decomposition of surface-bound Ta(C<sub>2</sub>H<sub>5</sub>)I<sub>4</sub> to surface-bound TaI<sub>4</sub> and C<sub>2</sub>H<sub>5</sub> on aluminum-terminated Al<sub>3</sub>Ta(110) by rev-vdW-DF2 → d(Ta–C) at the transition state for the bond being cleaved 3.31 Å, rigid-slab imaginary frequency at the first-order saddle point, given as a positive number 39 cm⁻¹, net Bader charge of the adsorbate at the transition state -2.05 e, zero-point energy correction to the forward activation energy 0.01 eV
the reaction Ta(CO)2* → Ta(CO)* + CO* on Si-terminated TaSi2(10-12) by rev-vdW-DF2 (remark: the barrier may be too low, as DFT didn't follow the whole path) → d(Ta–C) at the transition state for the bond being cleaved 2.83 Å, rigid-slab imaginary frequency at the first-order saddle point, given as a positive number 73 cm⁻¹, net Bader charge of the adsorbate at the transition state 0.04 e, zero-point energy correction to the forward activation energy -0.01 eV